Calculated properties

Calculations on SiHBr2* → SiHBr* + Br* on the Si-terminated C54-TiSi2(111) surface with rev-vdW-DF2 (remark: the saddle has no imaginary mode on a rigid slab) yield a transition-state Si–Br bond length for the bond being broken of 3.65 Å, a net charge on the adsorbate at the saddle point (Bader partitioning) of -0.74 e and a zero-point energy correction to the forward activation energy of -0.02 eV.